Task: estimate the r²SCANh result for FeAsO3 (C2/m).
Answer: net spin moment 0.00 μ_B/atom

Q: What does r²SCAN+U give for CrMn7Si16O40 (P1) (remark: the magnetic order is undecided)?
A: The net spin moment is 0.14 μ_B/atom.

Q: What does HSE06 give for ordered In0.5Al0.5F2 (P4/mbm)?
A: The net spin moment is 0.00 μ_B/atom.

Task: estimate the r²SCAN result for GdRhO3 (Pnma) (remark: the magnetic order is undecided).
Answer: net spin moment 0.00 μ_B/atom

Q: What does r²SCAN give for LiIrO2 (lithium iridium oxide) (R-3m)?
A: The net spin moment is 0.00 μ_B/atom.

Task: estimate the r²SCAN result for V3InCd2Ag2O12 (Cc).
Answer: net spin moment 0.00 μ_B/atom

Q: What does r²SCAN give for Pt8Pb intermetallic (R-3m)?
A: The net spin moment is 0.00 μ_B/atom.

Task: estimate the r²SCAN result for Mn8Ge2B3 (Pmmn).
Answer: net spin moment 0.00 μ_B/atom

Q: What does r²SCAN give for NbSi (niobium silicide) (I41/amd)?
A: The net spin moment is 0.00 μ_B/atom.

Q: What does r²SCAN give for ScMgV2Al3 (P-6m2)?
A: The net spin moment is 0.00 μ_B/atom.

Q: What does r²SCAN give for HfPt2Zn intermetallic (Pmmn)?
A: The net spin moment is 0.00 μ_B/atom.

Q: What does r²SCAN give for CaLa3Co4Al8 intermetallic (Cmcm)?
A: The net spin moment is 0.00 μ_B/atom.

Q: What does r²SCAN give for FeSb2 (iron antimonide) (Pnnm)?
A: The net spin moment is 0.00 μ_B/atom.

Q: What does r²SCAN+U+rVV10 give for KCu3O4 (potassium copper oxide) (P4/mmm)?
A: The net spin moment is 0.00 μ_B/atom.

Q: What does r²SCAN give for HfNbC2 (R-3m)?
A: The net spin moment is 0.00 μ_B/atom.

Task: estimate the r²SCAN result for LuHf2Pt3Sn2Bi (P-4m2).
Answer: net spin moment 0.00 μ_B/atom

Task: estimate the r²SCAN result for TlLuZnS3 (thallium lutetium zinc sulfide) (Cmcm).
Answer: net spin moment 0.00 μ_B/atom

Q: What does r²SCAN+U give for Ba5VMo4O20 (barium vanadium molybdenum oxide) (P-1) (remark: the magnetic order is undecided)?
A: The net spin moment is 0.00 μ_B/atom.

Q: What does r²SCAN give for Y6In2O (yttrium indium oxide) (Fm-3m) (remark: the magnetic order is undecided)?
A: The net spin moment is 0.39 μ_B/atom.

Q: What does PBEsol give for Ti13Si3B20 (P-6m2)?
A: The net spin moment is 0.00 μ_B/atom.

Q: What does r²SCAN give for RuAl3Ge2 (Pbcn)?
A: The net spin moment is 0.00 μ_B/atom.

Q: What does r²SCAN+U give for AlMn8Si15O40 (P1) (remark: the magnetic order is undecided)?
A: The net spin moment is 0.30 μ_B/atom.

Q: What does LDA give for YPdPt2 intermetallic (P4/mmm)?
A: The net spin moment is 0.00 μ_B/atom.

Q: What does r²SCAN give for La7Ba2As3Se4S2 (I4/mmm)?
A: The net spin moment is 0.00 μ_B/atom.

Task: estimate the r²SCAN result for Nb2SiP3 (P-4m2).
Answer: net spin moment 0.00 μ_B/atom

Q: What does r²SCAN+U give for MgV2O6 (magnesium vanadium oxide) (P-1)?
A: The net spin moment is 0.00 μ_B/atom.

Task: estimate the HSE06 result for Sr2SnO4 (strontium tin oxide) (P42/ncm).
Answer: net spin moment 0.00 μ_B/atom

Task: estimate the r²SCAN result for Ba6Zr4O13 (barium zirconium oxide) (P4/mmm).
Answer: net spin moment 0.00 μ_B/atom

Q: What does r²SCAN give for Rb2O2 (rubidium oxide) (P-62m)?
A: The net spin moment is 0.00 μ_B/atom.

Task: estimate the r²SCAN result for Gd2LiSiB3O10 (Pc).
Answer: net spin moment 0.00 μ_B/atom

Task: estimate the r²SCAN+rVV10 result for Sr3MgHfN4 (strontium magnesium hafnium nitride) (Pnna).
Answer: net spin moment 0.00 μ_B/atom

Task: estimate the r²SCAN result for CdNiTi2O7 (cadmium nickel titanium oxide) (Cmcm).
Answer: net spin moment 0.00 μ_B/atom